DFT results

- alpha-Al2O3 (R-3c, No. 167), Pt at the Al position, global-minimum configuration found for each charge state: r²SCAN (remark: not checked against measurements) relaxation volume (charge 0) 9.4 Å³
- 4H-SiC, N-As pair (N_i–As_Si), global-minimum configuration found for each charge state: r²SCAN (remark: not checked against measurements) relaxation volume (charge +1, Fermi level at the valence band top) 13.6 Å³, relaxation volume (charge +1, Fermi level at the conduction band bottom) 13.9 Å³, slope of the formation energy with tensile biaxial strain in the (001) plane (charge +1, Fermi level at the valence band top) -416 meV/%, slope of the formation energy with tensile strain under uniaxial stress along [100] (charge +1, Fermi level at the valence band top, minimum over orientations) -224 meV/%, slope of the formation energy with tensile strain under uniaxial stress along [100] (charge +1, Fermi level at the valence band top, maximum over orientations) -52 meV/%